DFT results

MgMnGeO4 [Pnma]; r²SCAN+U; electron effective mass m*: 0.39 m0
NH<sub>4</sub>V(NH<sub>3</sub>)O(PO<sub>4</sub>) [P2<sub>1</sub>, No. 4]; r²SCAN+U+rVV10; electron effective mass m*: 34.00 m0
Cs3NpS4 [Cmmm]; r²SCAN+rVV10; electron effective mass m*: 5.00 m0
TiVF<sub>6</sub> [R-3, No. 148]; r²SCAN+U; electron effective mass m*: 7.40 m0
SrCuScSe<sub>3</sub> [P2<sub>1</sub>/m, No. 11]; r2SCAN meta-GGA; electron effective mass m*: 0.62 m0
RbAuBr<sub>2</sub> [R-3m, No. 166]; r²SCAN+rVV10; electron effective mass m*: 0.61 m0
hexagonal perovskite Ba<sub>5</sub>Nb<sub>4</sub>O<sub>15</sub>; r2SCAN meta-GGA; electron effective mass m*: 1.60 m0
InNb<sub>3</sub>(PO<sub>4</sub>)<sub>6</sub> [R3, No. 146]; r2SCAN meta-GGA; electron effective mass m*: 6.70 m0
MgP<sub>4</sub> [P2<sub>1</sub>/c, No. 14]; r2SCAN meta-GGA; electron effective mass m*: 0.50 m0
24R-SiC [R3m, No. 160]; r2SCAN meta-GGA; electron effective mass m*: 0.49 m0 [observed: SiC (α, P63mc): electron mass = 0.6 m_e (averaged effective mass)]
Sr<sub>2</sub>TiO(PO<sub>4</sub>)<sub>2</sub> [Cc, No. 9]; r2SCAN meta-GGA; electron effective mass m*: 3.60 m0
Cs<sub>3</sub>Br<sub>2</sub>F [Cmcm, No. 63]; r²SCAN+rVV10; electron effective mass m*: 0.46 m0
CsRbCo<sub>2</sub>Br<sub>8</sub> [P-1, No. 2]; r²SCAN+U+rVV10; electron effective mass m*: 28.00 m0
PrGdCu2O2Se2 [P4mm]; r2SCAN meta-GGA; electron effective mass m*: 0.33 m0
RbInS<sub>2</sub> [I4/mcm, No. 140]; r²SCAN+rVV10; electron effective mass m*: 0.32 m0
MgCoIO<sub>6</sub> [P312, No. 149]; r2SCAN meta-GGA; electron effective mass m*: 1.90 m0
BaZr(BO<sub>3</sub>)<sub>2</sub> [R-3, No. 148]; r2SCAN meta-GGA; electron effective mass m*: 1.50 m0
Na<sub>2</sub>SnGeCl<sub>6</sub> [R3, No. 146]; r²SCAN+rVV10; electron effective mass m*: 1.20 m0
EuB<sub>2</sub>O<sub>4</sub> [Pbcn, No. 60]; r2SCAN meta-GGA; electron effective mass m*: 0.50 m0
Rb2MoBr2F4 [I4/mmm]; r²SCAN+U+rVV10; electron effective mass m*: 49.00 m0
MgCd<sub>7</sub>O<sub>8</sub> [P3m1, No. 156]; r2SCAN meta-GGA; electron effective mass m*: 0.14 m0
CsNaSe [P4/nmm, No. 129]; r²SCAN+rVV10; electron effective mass m*: 0.27 m0
Dion–Jacobson layered perovskite CsLaTa<sub>2</sub>O<sub>7</sub>; r2SCAN meta-GGA; electron effective mass m*: 0.57 m0
KPtAgH<sub>6</sub> [P312, No. 149]; r2SCAN meta-GGA; electron effective mass m*: 0.81 m0